According to DFT-r2SCAN, an O vacancy holding one H in amorphous InGaZnO4 (charge +1, with H bonded to Zn at 1.80 Å, Zn at 1.88 Å, In at 2.06 Å, and 2.61 Å from the nearest O) (remark: a learned potential made the glass; this method's wavenumbers just missed their lab check) has a highest-frequency H vibrational mode (harmonic) of 1143 1/cm and a net charge on H by Bader partitioning of -0.48 e.

According to DFT-PBEsol, carborundum (space group P63mc) (4H structure, (11-22)[11-2-3] shear strain applied, other strain components free to relax) has a true shear stress at a shear strain of 1.4% of 2.47 GPa, a true shear stress at a shear strain of 3.5% of 6.30 GPa, a true shear stress at a shear strain of 7% of 12.9 GPa, a true shear stress at a shear strain of 10.5% of 19.9 GPa, a true shear stress at a shear strain of 14% of 26.9 GPa and a true shear stress at a shear strain of 17.5% of 33.9 GPa.

According to DFT-PBEsol, Pca2₁ HfO2 with 3.12% Sr on cation sites, compensated by vacancies on 1.56% of O sites (fully relaxed Hf31SrO63 supercell, one special quasi-random structure) (remark: not checked against measurements) has a calculated Eg (counting any defect levels) of 3.69 eV.

According to ωB97M-V//ωB97X-D3(BJ), the gas-phase dissociation InMe(OH2)⁻ (in loosely held pieces) → In(OH2) + CH3⁻ (remark: not checked against measurements) has a ΔE of dissociation at 0 K of 2.48 eV.

At the HISS level, near-interfacial V_O defect containing 2 added F atoms, a-SiO2 on a-InGaZnO4 (a-SiO2 side of interface 1, d = 5.6 Å) (remark: one site in one model; not checked against measurements) shows an energy change on passivation, atoms exchanged with F2 molecules, Fermi level at midgap of amorphous InGaZnO4 (negative if exothermic) of -4.48 eV and a passivation reaction energy (negative if exothermic) from 2 HF, releasing H2, Fermi level at mid-gap of amorphous InGaZnO4 of 1.60 eV.

According to r²SCAN+rVV10//rev-vdW-DF2, Ru(dmbd) adsorbed on Al-terminated RuAl(100) (dmbd: 2,3-dimethylbutadiene) (remark: the same calculation in rev-vdW-DF2 missed its lab check) has a reaction energy of formation from solid ruthenium, gaseous CH4 and gaseous H2 of 5.35 eV.

At the DLPNO-CCSD(T)/CBS//B3LYP-D4 plus ωB97M-V/SMD solvation level, Si-Si bond cleavage in SiH2(SiH3)-SiH3 (a cluster model of silicon) by HCl in aqueous solution (explicit solvation by 3 extra waters, 1 molar etchant in preassociated form, direct channel, not via an adduct) (remark: this method missed its lab check) shows a reactant-complex free energy at 25 °C, referenced to the free reactants of 31.6 kJ/mol, a Gibbs energy of the transition state relative to the separated reactants (Si-Cl forms, Si-Si breaks and H transfer, 25 °C) of 135.2 kJ/mol and a ΔG(separated reactants → product complex) at 25 °C of -29.3 kJ/mol.

According to DFT-PBEsol, layered hexagonal AlN doped with 8.33 cat% Sc, held flat (epitaxially strained to the (0001) plane of the wurtzite phase at -2% biaxial strain, single Al44Sc4N48 SQS) (remark: the same calculation in HSE06 missed its lab check) has a calculated Eg (counting any defect levels) of 2.58 eV.

At the r²SCAN+rVV10 level, rutile TiO2 with 2 Ti replaced by Sc and 2 by Sb in a supercell of 8 formula units (energetically most favorable arrangement found, stress-free cell (C2/m)) (remark: not checked against measurements) shows an average Ti bond length of 1.954 Å, a minimum Ti bond distance d_min of 1.853 Å, an ECN of Ti of 5.7, a maximum displacement of titanium atoms from their ideal sites of 0.12 Å, an average Sc bond length of 2.080 Å and a minimum Sc bond distance d_min of 2.063 Å.

According to TASK, a Ge dangling bond (backed by two Ge and one O) with P in place of the Ge near the interface of Al2O3 on Ge(001) (0.8 Å below the upper Al2O3/Ge(001) interface (interface 1), in the Ge) (remark: one site in one model; a metastable level in HSE06; the same calculation in HSE06 missed its lab check) has an E(0/-1) − EV, with EV of Ge of 0.73 eV and an E(-1/-2) − EV, with EV of Ge of 0.12 eV.

At the r²SCAN-D4/SMD//B3LYP-D4 level, OH⁻ attack on cluster-modeled low-k organosilicate (Si(CH3)3-OSiH3) in water with Si-O bond rupture (3 extra explicit H2O, [etchant] = 1 M, associative pathway) (remark: this method missed its lab check; the change with temperature is unreliable) shows a log10 of the reaction rate per bond in 1/s from the Eyring equation at 80 °C with 1 M etchant of 0.8.

According to DD-RSH-CAM, interstitial P in ferroelectric LiTaO3 (space group R3c) (remark: a lower state may be missing; this method missed its lab check) has a maximum stable charge state of 5 e and a lowest stable charge state q of -3 e.